Computed values

a-InGaO (In:Ga = 1:5), Ga atom (bonded to 4 O; 3.86 Å from the defect) at an O vacancy with one H 2.9 Å away (charge -1; as H on metal; the missing O was bonded to 4 Ga; the metals nearest to the vacant site are Ga at 1.4 Å, Ga at 1.5 Å, Ga at 2.4 Å, Ga at 3.5 Å and Ga at 3.8 Å) by r2SCAN (remark: such values missed their lab check; a learned potential made the glass; metals trap two of the electrons, and in HSE06 such forms are almost never as stable as charge +1) → ⁷¹Ga quadrupole coupling C_Q (eQV_zz/h) 13.5 MHz, electric field gradient asymmetry parameter 0.41
amorphous Ga2O3, Ga atom (bonded to 4 O and 1 H; to 4 O without the defect; 1.89 Å from the defect) at interstitial H (charge -1; as H on metal; nearest metals Ga at 1.7 Å, Ga at 1.9 Å, Ga at 2.8 Å, Ga at 3.2 Å and Ga at 3.3 Å) by HSE06 on r2SCAN geometries (remark: such values missed their lab check; a learned potential made the glass; usually not the lowest form at this charge) → ⁷¹Ga quadrupole coupling C_Q (eQV_zz/h) 11.6 MHz
a-GaZnO (Ga:Zn = 2:1), Ga atom (bonded to 5 O; 3.85 Å from the defect) at an O vacancy with one H 3.0 Å away (charge -1; as H on metal; the missing O was bonded to 2 Ga and 2 Zn; the metals nearest to the vacant site are Ga at 1.1 Å, Ga at 1.7 Å, Zn at 2.5 Å, Ga at 3.2 Å and Zn at 3.4 Å) by HSE06 on r2SCAN geometries (remark: such values missed their lab check; a learned potential made the glass; metals trap two of the electrons; includes a lasting rearrangement of the glass; the sign means little, as η is near 1) → ⁷¹Ga quadrupole coupling C_Q (eQV_zz/h) 6.4 MHz
a-GaZnO (Ga:Zn = 5:1), Ga atom (bonded to 5 O; 3.51 Å from the defect) at interstitial H (charge -1; as H on metal; nearest metals Ga at 1.5 Å, Zn at 2.0 Å, Ga at 3.0 Å, Ga at 3.3 Å and Ga at 3.3 Å) by HSE06 on r2SCAN geometries (remark: such values missed their lab check; a learned potential made the glass; usually not the lowest form at this charge; includes a lasting rearrangement of the glass) → ⁷¹Ga quadrupole coupling C_Q (eQV_zz/h) 7.7 MHz
amorphous In-Ga-Zn-O (In:Ga:Zn = 1:4:1), Ga atom (bonded to 5 O; 2.55 Å from the defect) at interstitial H (charge +1; as a hydroxyl; nearest metals Ga at 2.3 Å, Zn at 2.3 Å, Ga at 2.4 Å, Ga at 2.5 Å and In at 2.8 Å) by LAK on r2SCAN geometries (remark: such values missed their lab check; a learned potential made the glass) → ⁷¹Ga quadrupole coupling C_Q (eQV_zz/h) 12.1 MHz
amorphous In-Ga oxide (In:Ga = 1:2), Ga atom (bonded to 4 O at 1.82 to 1.89 Å), defect-free, quenched sample 7 by r2SCAN (remark: such values missed their lab check; a learned potential made the glass) → ⁷¹Ga quadrupole coupling C_Q (eQV_zz/h) -14.7 MHz, electric field gradient asymmetry parameter 0.84
amorphous In-Ga-Zn-O (In:Ga:Zn = 2:3:1), Ga atom (bonded to 4 O; 2.86 Å from the defect) at an O vacancy holding one H (charge -1; as H on metal; the missing O was bonded to 2 In and 2 Ga; nearest metals In at 1.6 Å, In at 2.1 Å, Ga at 2.2 Å, Ga at 2.3 Å and Zn at 3.4 Å) by r2SCAN (remark: such values missed their lab check; a learned potential made the glass; metals trap two of the electrons, and in HSE06 such forms are almost never as stable as charge +1; the sign means little, as η is near 1) → ⁷¹Ga quadrupole coupling C_Q (eQV_zz/h) -14.8 MHz, electric field gradient asymmetry parameter 0.98